Calculated properties

Task: estimate the HISS result for a neutral S-on-Mo antisite (site 1 of 3) in Mo3VS5Se3 (P3m1) (36-atom cell).
Answer: total spin moment per cell 3.408 Bohr magnetons and maximum spin magnetic moment on a single atom 1.214 Bohr magnetons

Q: What does r2SCAN meta-GGA give for Hg substituting for Au in Au2Cu13 (P-1) (1 in 4)?
A: The unit-cell parameter a is 5.774 Å, the unit-cell edge length b is 5.848 Å, the c is 6.386 Å, the average distance from the dopant site to its 12 nearest neighbors is 2.672 Å and the lattice volume change on a per-atom basis is 0.755 %.

Q: What does GGA-PBEsol give for hexagonal MnAl5 (P6322)?
A: The unit-cell parameter a is 4.758 Å and the c is 8.675 Å.

Task: estimate the GGA-PBEsol result for a substitutional iron dopant (site 1 of 2) in 4H-silver (P63/mmc) (1/36 substitution) (remark: doubtful).
Answer: total spin moment per cell 2.432 Bohr magnetons